DFT results

At the r2SCAN level, LaRhIrSnP (space group P4/nmm) shows a number of electrons in occupied 5d states per La atom of 2.2, an occupied La 5d band centre relative to EF of -2.90 eV, a number of electrons in occupied 4f states per La atom of 0.2, an occupied La 4f band centre relative to EF of -2.02 eV, a number of electrons in occupied 4d states per Rh atom of 8.4 and an occupied Rh 4d band centre relative to EF of -2.51 eV.
According to r2SCAN, TaZn3Ga3 (space group R-3m) has a number of electrons in occupied 5d states per Ta atom of 4.8, an occupied Ta 5d band centre relative to EF of -2.71 eV, a number of electrons in occupied 3d states per Zn atom of 10, an occupied Zn 3d band centre relative to EF of -7.87 eV, a number of electrons in occupied 4s states per Ga atom of 1.1 and an occupied Ga 4s band centre relative to EF of -7.26 eV.
At the r2SCAN level, YZnSn2 (space group P4/nmm) shows a number of electrons in occupied 5p states per Sn atom of 2.9 and an occupied Sn 5p band centre relative to EF of -2.69 eV.
At the r2SCAN+rVV10 level, Rb₂SiCl₅F (space group I4mm, tetragonal) shows a number of electrons in occupied 2p states per F atom of 5.6 and an occupied F 2p band centre relative to the VBM of -4.17 eV.
According to r2SCAN+rVV10, Ca₆Sn₂NSe (space group Fm3̄m, cubic) has a number of electrons in occupied 5s states per Sn atom of 1.7, an occupied Sn 5s band centre relative to EF of -6.27 eV, a number of electrons in occupied 5p states per Sn atom of 4.2, an occupied Sn 5p band centre relative to EF of -0.74 eV, a number of electrons in occupied 2p states per N atom of 4.9 and an occupied N 2p band centre relative to EF of -2.22 eV.
According to r2SCAN, TiVAl (space group P6₃/mmc, hexagonal) has a number of electrons in occupied 3d states per Ti atom of 2.9, an occupied Ti 3d band centre relative to EF of -1.53 eV, a number of electrons in occupied 3d states per V atom of 4.0, an occupied V 3d band centre relative to EF of -1.66 eV, a number of electrons in occupied 3p states per Al atom of 2.5 and an occupied Al 3p band centre relative to EF of -2.68 eV.
At the r2SCAN level, Hf2Co3 (space group Cmce) shows a number of electrons in occupied 5d states per Hf atom of 3.1, an occupied Hf 5d band centre relative to EF of -2.53 eV, a number of electrons in occupied 3d states per Co atom of 7.8 and an occupied Co 3d band centre relative to EF of -2.43 eV.
At the r2SCAN level, BiVSe₂ (space group C2, monoclinic) shows a number of electrons in occupied 4p states per Se atom of 4.6 and an occupied Se 4p band centre relative to EF of -3.28 eV.
According to r2SCAN, Hf6PdTe2 (space group P-62m) has a number of electrons in occupied 5d states per Hf atom of 3.2, an occupied Hf 5d band centre relative to EF of -2.25 eV, a number of electrons in occupied 4d states per Pd atom of 9.0, an occupied Pd 4d band centre relative to EF of -4.62 eV, a number of electrons in occupied 5s states per Te atom of 1.5 and an occupied Te 5s band centre relative to EF of -13.63 eV.
At the r2SCAN level, BaAg2P4 (space group Fddd) shows a number of electrons in occupied 5p states per Ba atom of 6.0, an occupied Ba 5p band centre relative to EF of -14.00 eV, a number of electrons in occupied 4d states per Ag atom of 9.8, an occupied Ag 4d band centre relative to EF of -5.27 eV, a number of electrons in occupied 3p states per P atom of 3.9 and an occupied P 3p band centre relative to EF of -4.25 eV.
According to r2SCAN, YSc₂IrO₈ (space group Cmmm, orthorhombic) has a number of electrons in occupied 2p states per O atom of 4.8 and an occupied O 2p band centre relative to EF of -2.67 eV.
According to r2SCAN, Sc₇Pd₂TeSe (space group Imm2, orthorhombic) has a number of electrons in occupied 3d states per Sc atom of 1.8, an occupied Sc 3d band centre relative to EF of -1.68 eV, a number of electrons in occupied 4d states per Pd atom of 9.2, an occupied Pd 4d band centre relative to EF of -3.88 eV, a number of electrons in occupied 5s states per Te atom of 1.7 and an occupied Te 5s band centre relative to EF of -12.59 eV.